1. TiMo3CN3 [P3m1]: PET-MAD-S 1.6 (machine-learned potential) elastic stiffness c44 164.8 GPa, Poisson's ratio (Voigt–Reuss–Hill average) 0.253
2. Co3Ge2S2 [R-3m, rhombohedral]: PET-OMat-S (machine-learned potential) elastic stiffness c44 71.07 GPa, maximum zone-centre vibrational frequency of the computational cell 440.0 cm^-1
3. Ga3InO6 [R3, rhombohedral]: PBE elastic stiffness c44 62.13 GPa, Poisson's ratio (Voigt–Reuss–Hill average) 0.318, speed of sound (longitudinal, polycrystalline) 6.566 km/s, polycrystalline transverse sound velocity 3.396 km/s, Debye temperature from elastic constants 512.1 K
4. NbTaLiNaO6 [R3, rhombohedral]: PBE elastic stiffness c44 19.02 GPa, maximum zone-centre vibrational frequency of the computational cell 766.6 cm^-1, energy of mixing ΔE_mix (reference states: Li2TaNbO6 and Na2TaNbO6, both in space group R3) 7.847 meV atom⁻¹, Poisson's ratio (Voigt–Reuss–Hill average) 0.258, speed of sound (longitudinal, polycrystalline) 4.392 km/s, polycrystalline transverse sound velocity 2.507 km/s
5. CdScMgSr [P4mm, tetragonal]: SevenNet-l3i5 (machine-learned potential) elastic stiffness c44 19.67 GPa, Poisson's ratio (Voigt–Reuss–Hill average) 0.319
6. AgCuCl2 [P3m1]: SevenNet-0 (machine-learned potential) elastic stiffness c44 5.38 GPa, Poisson's ratio (Voigt–Reuss–Hill average) 0.422, speed of sound (longitudinal, polycrystalline) 3.446 km/s, polycrystalline transverse sound velocity 1.267 km/s, Debye temperature from elastic constants 150.6 K
7. LiNbO3-type magnesium metasilicate: MACE-MPA-0 (machine-learned potential) elastic stiffness c44 120.3 GPa, Poisson's ratio (Voigt–Reuss–Hill average) 0.243, speed of sound (longitudinal, polycrystalline) 10.12 km/s, polycrystalline transverse sound velocity 5.892 km/s, Debye temperature from elastic constants 948.0 K [measured: MgSiO3 (orthorhombic): Poisson's ratio 0.216 (single crystal, 298 K, Hill average from single-crystal elastic constants, Brillouin scattering); MgSiO3 (perovskite, Pnma): longitudinal speed of sound 10.86 km/s (298 K, ultrasonic), transverse speed of sound 6.58 km/s (298 K); MgSiO3 (phase not stated): Debye temperature 710 K]
8. Rb3PtO2 [P42/mnm]: SevenNet-0+D3(BJ) (machine-learned potential) elastic stiffness c44 5.65 GPa, Poisson's ratio (Voigt–Reuss–Hill average) 0.350, speed of sound (longitudinal, polycrystalline) 2.687 km/s, polycrystalline transverse sound velocity 1.292 km/s, Debye temperature from elastic constants 148.2 K
9. SnMg2SiN4 [I-4, tetragonal]: PET-OMAD-S (machine-learned potential) elastic stiffness c44 113.1 GPa
10. HgZnS2 [P3m1]: Stillinger-Weber (force field) elastic stiffness c44 22.89 GPa, Poisson's ratio (Voigt–Reuss–Hill average) 0.354, speed of sound (longitudinal, polycrystalline) 4.497 km/s, polycrystalline transverse sound velocity 2.138 km/s, Debye temperature from elastic constants 254.4 K
11. NiPdGeSi [Pmm2, orthorhombic]: SevenNet-0 (machine-learned potential) elastic stiffness c44 17.28 GPa, Poisson's ratio (Voigt–Reuss–Hill average) 0.440, speed of sound (longitudinal, polycrystalline) 4.684 km/s, polycrystalline transverse sound velocity 1.534 km/s, Debye temperature from elastic constants 216.3 K
12. NbTaCN [P3m1, trigonal]: MACE-MPA-0 (machine-learned potential) elastic stiffness c44 61.23 GPa
13. SnSi2Ge3 [I-4m2, tetragonal]: PBE elastic stiffness c44 53.19 GPa, Poisson's ratio (Voigt–Reuss–Hill average) 0.214, empirically estimated Vickers hardness 6.752 GPa, speed of sound (longitudinal, polycrystalline) 5.257 km/s, polycrystalline transverse sound velocity 3.170 km/s, Debye temperature from elastic constants 359.6 K
14. CuCo [R-3m, rhombohedral]: EAM (force field) elastic stiffness c44 51.49 GPa, Poisson's ratio (Voigt–Reuss–Hill average) 0.310, speed of sound (longitudinal, polycrystalline) 4.994 km/s, polycrystalline transverse sound velocity 2.620 km/s, Debye temperature from elastic constants 387.2 K
15. chalcopyrite zinc germanium phosphide: MACE-MPA-0 (machine-learned potential) elastic stiffness c44 43.93 GPa
16. GeC3 [P-4m2, tetragonal]: PET-OMat-S (machine-learned potential) elastic stiffness c44 228.3 GPa
17. CuZnS2 [P3m1]: PET-OMat-S (machine-learned potential) elastic stiffness c44 17.82 GPa, Poisson's ratio (Voigt–Reuss–Hill average) 0.360, speed of sound (longitudinal, polycrystalline) 4.950 km/s, polycrystalline transverse sound velocity 2.313 km/s, Debye temperature from elastic constants 290.9 K
18. Cd5ZnS2Se4 [R3, rhombohedral]: Stillinger-Weber (force field) elastic stiffness c44 32.15 GPa, maximum zone-centre vibrational frequency of the computational cell 399.9 cm^-1, energy of mixing ΔE_mix (reference states: Cd3SSe2 and Zn3SSe2, both in space group R3) 5.055 meV atom⁻¹, Poisson's ratio (Voigt–Reuss–Hill average) 0.256, speed of sound (longitudinal, polycrystalline) 4.381 km/s, polycrystalline transverse sound velocity 2.509 km/s
19. In2PAs [I-42d, tetragonal]: PBE (remark: doubtful) elastic stiffness c44 34.32 GPa, Poisson's ratio (Voigt–Reuss–Hill average) 0.289, empirically estimated Vickers hardness 3.973 GPa, speed of sound (longitudinal, polycrystalline) 4.221 km/s, polycrystalline transverse sound velocity 2.299 km/s, Debye temperature from elastic constants 251.5 K
20. ZnBe3SSe3 [R3m, rhombohedral]: MACE-MPA-0+D3(BJ) (machine-learned potential) elastic stiffness c44 38.17 GPa
21. Al3CuPt [P3m1, trigonal]: PET-MAD-S 1.6 (machine-learned potential) elastic stiffness c44 70.25 GPa, Poisson's ratio (Voigt–Reuss–Hill average) 0.234, speed of sound (longitudinal, polycrystalline) 5.635 km/s, polycrystalline transverse sound velocity 3.319 km/s, Debye temperature from elastic constants 440.2 K
22. Sc2GaAlO6 [R3]: MACE-MPA-0 (machine-learned potential) elastic stiffness c44 83.14 GPa, maximum zone-centre vibrational frequency of the computational cell 654.9 cm^-1, energy of mixing ΔE_mix (reference states: Sc3AlO6 and Ga3AlO6, both in space group R3) 6.411 meV atom⁻¹
23. ZrHf3Se8 [P-3m1, trigonal]: PET-OMat-S+D3(BJ) (machine-learned potential) elastic stiffness c44 17.66 GPa, energy of mixing ΔE_mix (reference states: HfSe2 and ZrSe2, both in space group P-3m1) 0.460 meV atom⁻¹, Poisson's ratio (Voigt–Reuss–Hill average) 0.211
24. Sn3SSe5 [P31m, trigonal]: PET-OMat-S+D3(BJ) (machine-learned potential) elastic stiffness c44 9.49 GPa, Poisson's ratio (Voigt–Reuss–Hill average) 0.286